1. Mn2Sb2Te5 in P-3m1, #164: PBE+D3(BJ) electronic density of states near the Fermi level (within about 0.2 eV) 0.277 states/eV per atom, spin polarization around the Fermi energy 11.57 %, maximum local spin moment 4.121 Bohr magnetons